Compound  Space group  Functional  Result
Mg₂Au₃Bi  P4/mmm, no. 123  DFT (r2SCAN)  V_zz at the Mg nucleus 0.39 ×10²¹ V/m²; EFG asymmetry parameter η at the Mg site 0.00; magnitude of C_Q(Mg) 1.88 MHz; highest NQR transition frequency for Mg 0.565 MHz; V_zz at the Bi nucleus 11.1 ×10²¹ V/m²; EFG asymmetry parameter η at the Bi site 0.00
ErPdCu₄  F4̄3m, no. 216  DFT (r2SCAN)  V_zz at the Er nucleus 0.00 ×10²¹ V/m²; V_zz at the Pd nucleus 0.00 ×10²¹ V/m²; V_zz at the Cu nucleus -3.16 ×10²¹ V/m²; EFG asymmetry parameter η at the Cu site 0.00; magnitude of C_Q(Cu) 16.8 MHz; highest NQR transition frequency for Cu 8.40 MHz
C₉H₁₃Cl₂CoNS₂  P1̄, no. 2  r²SCAN+rVV10  V_zz at the N nucleus -6.60 ×10²¹ V/m²; EFG asymmetry parameter η at the N site 0.06; magnitude of C_Q(N) 3.26 MHz; highest NQR transition frequency for N 2.50 MHz; V_zz at the Co nucleus -11.1 ×10²¹ V/m²; EFG asymmetry parameter η at the Co site 0.85
Ca₂IrAg  P4/mmm, no. 123  DFT (r2SCAN)  V_zz at the Ca nucleus -0.28 ×10²¹ V/m²; EFG asymmetry parameter η at the Ca site 0.00; magnitude of C_Q(Ca) 0.280 MHz; highest NQR transition frequency for Ca 0.060 MHz; V_zz at the Ag nucleus 1.25 ×10²¹ V/m²; EFG asymmetry parameter η at the Ag site 0.00
Li3BaMnN3  R-3  DFT (r2SCAN)  V_zz at the Li nucleus 0.118 ×10²¹ V/m²; EFG asymmetry parameter η at the Li site 0.64; magnitude of C_Q(Li) 0.114 MHz; highest NQR transition frequency for Li 0.061 MHz; V_zz at the Ba nucleus -13.2 ×10²¹ V/m²; EFG asymmetry parameter η at the Ba site 0.00
CaMgCu₂Si₂  P3̄m1, no. 164  DFT (r2SCAN)  V_zz at the Ca nucleus -0.29 ×10²¹ V/m²; EFG asymmetry parameter η at the Ca site 0.00; magnitude of C_Q(Ca) 0.285 MHz; highest NQR transition frequency for Ca 0.061 MHz; V_zz at the Mg nucleus 0.45 ×10²¹ V/m²; EFG asymmetry parameter η at the Mg site 0.00
Y₂Pd₅Ga  I4mm, no. 107  DFT (r2SCAN)  V_zz at the Y nucleus 2.88 ×10²¹ V/m²; EFG asymmetry parameter η at the Y site 0.25; V_zz at the Ga nucleus 3.10 ×10²¹ V/m²; EFG asymmetry parameter η at the Ga site 0.00; magnitude of C_Q(Ga) 12.8 MHz; highest NQR transition frequency for Ga 6.41 MHz
Fe₅Pt₆Cu  Cmmm, no. 65  DFT (r2SCAN)  V_zz at the Cu nucleus -1.11 ×10²¹ V/m²; EFG asymmetry parameter η at the Cu site 0.77; magnitude of C_Q(Cu) 5.89 MHz; highest NQR transition frequency for Cu 3.22 MHz
Na₂UNbO₆  P4mm, no. 99  r²SCAN+U  V_zz at the Na nucleus -0.34 ×10²¹ V/m²; EFG asymmetry parameter η at the Na site 0.96; magnitude of C_Q(Na) 0.864 MHz; highest NQR transition frequency for Na 0.494 MHz; V_zz at the Nb nucleus 8.91 ×10²¹ V/m²; EFG asymmetry parameter η at the Nb site 0.00
Nb3Ga2  P4/mbm  DFT (r2SCAN)  V_zz at the Ga nucleus -3.00 ×10²¹ V/m²; EFG asymmetry parameter η at the Ga site 0.31; magnitude of C_Q(Ga) 12.4 MHz; highest NQR transition frequency for Ga 6.31 MHz
HfZr₁₂In₃  P4/mmm, no. 123  DFT (r2SCAN)  V_zz at the Hf nucleus -10.3 ×10²¹ V/m²; EFG asymmetry parameter η at the Hf site 0.00; magnitude of C_Q(Hf) 842 MHz; highest NQR transition frequency for Hf 181 MHz
TlCaLaCl₆  P3̄1c, no. 163  r²SCAN+rVV10  V_zz at the Tl nucleus 2.19 ×10²¹ V/m²; EFG asymmetry parameter η at the Tl site 0.00; V_zz at the Ca nucleus 0.26 ×10²¹ V/m²; EFG asymmetry parameter η at the Ca site 0.00; magnitude of C_Q(Ca) 0.258 MHz; highest NQR transition frequency for Ca 0.055 MHz
RaIrF6  R-3  DFT (r2SCAN)  V_zz at the Ra nucleus -9.57 ×10²¹ V/m²; EFG asymmetry parameter η at the Ra site 0.50; V_zz at the F nucleus 17.5 ×10²¹ V/m²; EFG asymmetry parameter η at the F site 0.18
LaCoSn₃  Cmmm, no. 65  DFT (r2SCAN)  V_zz at the La nucleus -2.58 ×10²¹ V/m²; EFG asymmetry parameter η at the La site 0.80; magnitude of C_Q(La) 12.8 MHz; highest NQR transition frequency for La 2.57 MHz; V_zz at the Co nucleus -3.11 ×10²¹ V/m²; EFG asymmetry parameter η at the Co site 0.16
HfNbSb  Pmmn, no. 59  DFT (r2SCAN)  V_zz at the Hf nucleus -18.1 ×10²¹ V/m²; EFG asymmetry parameter η at the Hf site 0.33; magnitude of C_Q(Hf) 1475 MHz; highest NQR transition frequency for Hf 313 MHz; V_zz at the Nb nucleus 4.44 ×10²¹ V/m²; EFG asymmetry parameter η at the Nb site 0.61
CaLa₂ScSe₄  P2/m, no. 10  r²SCAN+rVV10  V_zz at the Ca nucleus 0.31 ×10²¹ V/m²; EFG asymmetry parameter η at the Ca site 0.49; magnitude of C_Q(Ca) 0.310 MHz; highest NQR transition frequency for Ca 0.065 MHz; V_zz at the Sc nucleus -0.23 ×10²¹ V/m²; EFG asymmetry parameter η at the Sc site 0.49
Ba6NiPd2Au  R3  DFT (r2SCAN)  V_zz at the Ni nucleus -0.33 ×10²¹ V/m²; EFG asymmetry parameter η at the Ni site 0.00; magnitude of C_Q(Ni) 1.28 MHz; highest NQR transition frequency for Ni 0.638 MHz
PtSnSe₄  C2/m, no. 12  r²SCAN+rVV10  V_zz at the Sn nucleus -3.98 ×10²¹ V/m²; EFG asymmetry parameter η at the Sn site 0.75
NiCu₆Zn₅  Immm, no. 71  DFT (r2SCAN)  V_zz at the Ni nucleus -1.99 ×10²¹ V/m²; EFG asymmetry parameter η at the Ni site 0.61; magnitude of C_Q(Ni) 7.80 MHz; highest NQR transition frequency for Ni 4.13 MHz
In5Ga2Sn5  C2/m  DFT (r2SCAN)  V_zz at the Ga nucleus 2.38 ×10²¹ V/m²; EFG asymmetry parameter η at the Ga site 0.04; magnitude of C_Q(Ga) 9.83 MHz; highest NQR transition frequency for Ga 4.92 MHz
Tl₂Cu(CO₃)₂  P2₁/c, no. 14  r²SCAN+U  V_zz at the Cu nucleus -15.2 ×10²¹ V/m²; EFG asymmetry parameter η at the Cu site 0.05; magnitude of C_Q(Cu) 81.0 MHz; highest NQR transition frequency for Cu 40.5 MHz
Ti₆ZnSb₂  P6̄2m, no. 189  DFT (r2SCAN)  V_zz at the Zn nucleus -2.98 ×10²¹ V/m²; EFG asymmetry parameter η at the Zn site 0.00; magnitude of C_Q(Zn) 8.80 MHz; highest NQR transition frequency for Zn 2.64 MHz; V_zz at the Sb nucleus 6.84 ×10²¹ V/m²; EFG asymmetry parameter η at the Sb site 0.00
Sr₃Pd₂Ag₄  C2/m, no. 12  DFT (r2SCAN)  V_zz at the Pd nucleus 5.51 ×10²¹ V/m²; EFG asymmetry parameter η at the Pd site 0.07; magnitude of C_Q(Pd) 87.9 MHz; highest NQR transition frequency for Pd 26.3 MHz
NaAg₃S₂  Fd3̄m, no. 227  DFT (r2SCAN)  V_zz at the Na nucleus -0.21 ×10²¹ V/m²; EFG asymmetry parameter η at the Na site 0.00; magnitude of C_Q(Na) 0.538 MHz; highest NQR transition frequency for Na 0.269 MHz; V_zz at the Ag nucleus -15.8 ×10²¹ V/m²; EFG asymmetry parameter η at the Ag site 0.18